DFT results

Zr4As3PTe2Se2 [P1] was studied in DFT (PBEsol), where its arithmetic mean of the Voigt and Reuss shear moduli equals 68.95 GPa, its polycrystalline Young's modulus (Hill) equals 168.6 GPa, its max. Γ phonon freq. (computed cell) equals 298.8 cm-1, its excess enthalpy over a mechanical mixture of Imm2 Zr₂As₂TeSe and Imm2 Zr₂P₂TeSe equals 1.903 meV per atom, its ν (Hill average) equals 0.223 and its longitudinal sound velocity vl (polycrystalline) equals 5.293 km/s.
When unstrained BeO (P63mc) is measured, the band gap is 10.6 eV. Within hybrid DFT (HSE06), tetragonal beryllium monoxide (BeO) [#136] (+2.4% biaxial strain in the (001) plane) is found to have a computed bandgap of 8.76 eV.
monoclinic Ir₄SbAs₃Te₄ [#8] was studied in DFT (r2SCAN), where its formation energy from the elements equals -0.46 eV per atom.
rhombohedral Sb₂Se₂Te [#160] (-3% uniaxial strain along [0001]) was studied in DFT-LDA (remark: without LO-TO splitting), where its highest Γ-point phonon frequency equals 188 cm-1.
Within DFT (r2SCAN), MgCu2Zn3 [P6/mmm] is found to have a phonon-limited basal-plane resistivity at 300 K of 12.25 micro-ohm cm, an e-ph resistivity at 300 K (I ∥ c) of 6.794 micro-ohm cm, an electron-phonon coupling constant λ of 0.389 and an electron mean free path λ (300 K) of 12.21 nm.
tetragonal InAl₂P₃ [#119] was studied in DFT (PBEsol), where its computed bandgap equals 1.45 eV.
trigonal Ga₃Al₃P₅As [#156] was studied in DFT (r2SCAN) (remark: without LO-TO splitting), where its highest Γ-point phonon frequency equals 472 cm-1.
Within rSCAN, tetragonal NbVAu₂ [#123] (-0.75% biaxial strain in the (110) plane) is found to have a computed bandgap of 0.00 eV.
tetragonal AgCu [#129] was studied in DFT-LDA, where its density of electronic states g(E) within roughly 0.2 eV on either side of the Fermi level equals 0.271 states/eV per atom.
Within DFT (r2SCAN), orthorhombic AlBN₂ [#31] is found to have an average volume per atom of 8.0 Å³/atom.
Within optB86b-vdW, orthorhombic Mg₃Sc₆Hf₂Ti [#65] is found to have a density of electronic states g(E) within roughly 0.4 eV on either side of the Fermi level of 1.121 states/eV per atom.
Within DFT (r2SCAN), delafossite silver gallate [#166] is found to have a formation energy from the elements of -1.45 eV per atom.
rhombohedral ScAl₂CNO [#166] (+3% uniaxial strain along [11-20]) was studied in r²SCAN+rVV10, where its ΔE vs. the undeformed cell equals 10.09 meV per atom and its uniaxial stress σ (positive in tension) equals 9.587 GPa.
Within DFT (r2SCAN), rhombohedral Sc₃Bi₂ [#166] is found to have an average volume per atom of 27.2 Å³/atom.
Within LDA+SOC, trigonal TaSi₂C₃ [#156] (remark: doubtful: it includes the strain energy of another functional's geometry) is found to have a formation energy from the elements of 0.02 eV per atom.
tetragonal CsMg₄PAs₂ [#123] (at 4.5 GPa) was studied in MACE-MPA-0 (machine-learned potential) (remark: without LO-TO splitting), where its highest Γ-point phonon frequency equals 323 cm-1.